First-principles data

Zr2Pr2O5S2 (I4/mmm), external pressure of 2.5 GPa by PBEsol → largest atomic spin magnetic moment 1.893 μB
DyRbO2 (R-3m) by r2SCAN (remark: doubtful: the average over energy may be far from the value at the Fermi level itself, and can even change the other way) → electronic density of states near the Fermi level (within about 0.2 eV) 1.076 states/eV per atom
NiNb2Sb (P2_1/m) by LDA → electronic density of states near the Fermi level (within about 0.2 eV) 0.794 states/eV per atom
CuAu-I-type MnRh by WC → magnetic moment per atom 0.00 Bohr magnetons per atom
PtCo4Ti5 (P4/mmm) by SevenNet-l3i5 (machine-learned potential) → shear modulus (VRH average) 29.44 GPa, Young's modulus E in the Hill approximation 83.06 GPa, elastic stiffness coefficient c11 192.4 GPa, elastic stiffness coefficient c12 141.8 GPa, elastic stiffness coefficient c13 142.5 GPa, elastic stiffness coefficient c33 164.6 GPa
Ni2YGe2 (I4/mmm) by r2SCAN+rVV10 → atomic volume 15.7 Å3/atom
ordered AgAl0.75Ga0.25Te2 (Cm), [001] axis strained uniaxially by -4.5% by r2SCAN → atomic volume 30.5 Å3/atom
ordered Cu2ZrTe2.5S0.5 (Cm) by r2SCAN → atomic volume 24.5 Å3/atom